With PBEsol on rescaled r2SCAN geometries, we obtain for the Ru_Rh + O_i defect complex in Rh (Fm-3m, #225) (cell with 108 lattice sites, defect–defect distance 3.19 Å, 2 bridging host atoms, O 4-fold coordinated to Rh) (remark: not checked against measurements) a binding energy (positive if they attract) of -0.059 eV.
With transition-state theory on ωB97M-V//r2SCAN+rVV10, we obtain for the reaction AsH3(g) + CH3* → AsH2* + CH4(g) (exchange with a surface group; the molecule's H atom bonds to the surface group's C atom, and the rest of the molecule stays on the surface) at a surface Ga atom on otherwise pristine GaP(001)-2×4 in the mixed-dimer model (H on an adjacent P, 2.36 nm² surface cell) (remark: not checked against measurements; the barrier may be largely the molecule's release from another site) a log10 of the rate of crossing the barrier in s⁻¹ (from the gas at 1 Torr, per free site, 400 °C) of -9.4, a log10 of the rate of crossing the barrier in s⁻¹ (from the gas at 1 Torr, per free site, 550 °C) of -7.3, a log10 of the rate of crossing the barrier in s⁻¹ (from the gas at 1 Torr, per free site, 700 °C) of -5.8, a log10 of the rate constant of crossing the barrier in s⁻¹ (from the adsorbed state, 400 °C) of -3.0, a log10 of the rate constant of crossing the barrier in s⁻¹ (from the adsorbed state, 550 °C) of -0.4 and a log10 of the rate constant of crossing the barrier in s⁻¹ (from the adsorbed state, 700 °C) of 1.5.